DFT results

Ruddlesden-Popper Sr2ZrO4 (I4/mmm) was studied in SevenNet-0 (machine-learned potential), where its atomic volume equals 16 Å^3/atom.
Within PET-OMat-S+D3(BJ) (machine-learned potential), Bi2InSbTe3Se3 (Cm) is found to have a Hill shear modulus of 17.11 GPa, a Young's modulus E in the Hill approximation of 44.51 GPa, a highest Gamma-point phonon wavenumber of the calculated cell of 172.5 cm^-1, a ΔE_mix vs. Cm Bi2InSbTe6 and Cm Bi2InSbSe6 of 5.538 meV per atom, a Hill-averaged Poisson ratio of 0.301 and an aggregate compressional wave velocity VP of 2.901 km s⁻¹.
Experiment gives Al (fcc, Fm-3m) a work function of 4.08 eV. hcp Al(10-10) surface (P6_3/mmc) (thickness t = 4.9 Å) was studied in DFT-r2SCAN, where its vacuum work function equals 4.1 eV.
Ru2IrCo (P3m1) was studied in DFT-PBE, where its lattice parameter along the a axis equals 2.705 Å and its c equals 25.34 Å.
Within optB88-vdW, the Hf_Ti defect in TiSiO4 (C2) (substitution level 1/6) (remark: doubtful: it includes the strain energy of another functional's geometry) is found to have a substitution energy of -0.6 eV.
Within DFT-PBEsol, SiCO4 (C222_1) is found to have a computed widest band gap in the vicinity of the Fermi level of 6.480 eV and a computed occupied-unoccupied gap of 6.480 eV.
Experimentally, bulk GaN (β, F-43m) has a band gap of 3.23 eV (300 K, direct). Within PW91, zinc-blende GaN(110) surface (thickness t = 9.7 Å) is found to have a computed bandgap of 1.5 eV.
TaMoS4 (Pm) was studied in DFT-PBE, where its density of states within about 0.2 eV of the Fermi energy equals 0.436 states/eV per atom.
Within AM05, a (001) film of PtCu2Al2 (about 13 Å thick ({110} on the underlying tetragonal axes), with Ag for the outermost Cu) is found to have a vacuum work function of 3.3 eV.
A sheet of AlCl3 (C2/m) (1 layer) was studied in r2SCAN+D3(BJ), where its electron affinity (EA) equals 2.0 eV.
Within DFT-r2SCAN, the Co_Si defect (site 6 of 9) in SnGeCSi9 (Cm) (11.1% Co doping) is found to have a density of states within about 0.4 eV of the Fermi energy of 0.301 states/eV per atom.
Within PET-MAD-S 1.6 (machine-learned potential), the Ir_Al^{×} defect in B2 IrAl (in the aluminum-rich limit, using a cell of 32 atoms) is found to have an E_form of 5.6 eV.